Computed values

formula; symmetry; method; remark; result
Na6BiS2; P-3m1, no. 164; r²SCAN+rVV10; the magnetic order is undecided; "maximum local magnetic moment 0.09 μ_B; magnetic polarization J 0.01 T; absolute spin polarisation at the Fermi level 3 %; energy by which FM order is favored over the best competing order 0.0 meV per magnetic atom"
copper vanadium telluride; P3m1, no. 156; r²SCAN+rVV10; -; "maximum local magnetic moment 2.30 μ_B; magnetic polarization J 0.00 T; absolute spin polarisation at the Fermi level 0.00 %; energy by which FM order is favored over the best competing order -17 meV per magnetic atom"
SrLa3Cr2Ru2O12; P1, no. 1; r²SCANh; -; "maximum local magnetic moment 2.36 μ_B; magnetic polarization J 0.15 T"
OsSi23O48; C2/m, no. 12; r²SCAN0; the magnetic order is undecided; "maximum local magnetic moment 0.98 μ_B; magnetic polarization J 0.04 T"
Ni5SnBi; Cmcm, no. 63; r2SCAN; the magnetic order is undecided; "maximum local magnetic moment 0.51 μ_B; magnetic polarization J 0.13 T; absolute spin polarisation at the Fermi level 47 %; energy by which FM order is favored over the best competing order -0.3 meV per magnetic atom"
Ag4Ru4O13; F-43m, no. 216; r2SCAN; -; "maximum local magnetic moment 1.27 μ_B; magnetic polarization J 0.18 T; absolute spin polarisation at the Fermi level 81 %; energy by which FM order is favored over the best competing order -39 meV per magnetic atom"
Cs5Sc2Te4; P-3m1, no. 164; r²SCAN+rVV10; the magnetic order is undecided; "maximum local magnetic moment 0.17 μ_B; magnetic polarization J 0.04 T; absolute spin polarisation at the Fermi level 23 %"
Ba6Mn5V2O3(PO4)(P2O7)5; P1, no. 1; r²SCAN+U; the magnetic order is undecided; "maximum local magnetic moment 4.21 μ_B; magnetic polarization J 0.11 T; energy by which FM order is favored over the best competing order -2 meV per magnetic atom"